Simulation summary

| crystal | case | theory | remark | bond length Cl-Mo [Å] | bond length Cl-Ir (to the surface) [Å] | height above the adsorbate-free surface's top heavy atom [Å] |
|---|---|---|---|---|---|---|
| adsorbate-free Ir(111) | Cl atom (in Cl3Mo; bonded to Mo, and to Ir of the surface; one of 2 alike) of the adsorbed product of the step MoCl4* → MoCl3* + Cl* (earlier: MoCl5 dissociates at its bond to Cl), adsorbate coverage of 0.98 per nm² | r2SCAN+rVV10 | the product may have lower forms | 2.43 | 2.37 | 2.4 |